{"formula": "tetragonal Y2NBi", "sg": "P4/nmm, No. 129", "case": "+2% biaxial strain parallel to (110)", "xc": "TM", "volume [Å³ per atom]": 24}